Computed values

crystal; space group; system; method; result
Cl6FeV; -; two-dimensional crystal, constrained to the VFeBr6 lattice; GGA-PBEsol; work function 6.22 eV
BaSrNb2O6; Fm-3m; -; MACE-MPA-0 (machine-learned potential); lowest optical phonon at the zone centre (negative if imaginary) -51.07 cm⁻¹
orthorhombic GeSiTaZr; #25; under 16 GPa; LDA+SOC; density of states within about 0.2 eV of the Fermi level 0.442 states/eV per atom
trigonal ordered Mg0.5Zn0.5Se; #156; +2.25% axial strain in the [0001] direction; GGA-PBEsol; mean transverse strain -0.630 %